Calculated properties

Compound	Symmetry	Case	Theory	Remark	Result
KNa2Sb	-	(110) thin film, about 8 Å thick, with Li for the outermost Na	hybrid DFT (HSE06)	-	computed direct gap E_g,dir 0.883 eV
Ca2CoCuO4	Cmmm	-	DFT (r2SCAN)	doubtful	atomic volume 12 Å³/atom
AuCu2Zn	Pmmm	(110) surface, 13.1 Å film	hybrid DFT (HSE06)	-	computed energy band gap 0.0 eV
W4Rh5Zn	P4/mmm	-	DFT (r2SCAN)	-	near-Fermi-level density of states (DOS, window half-width ≈ 0.4 eV) 0.482 states/eV per atom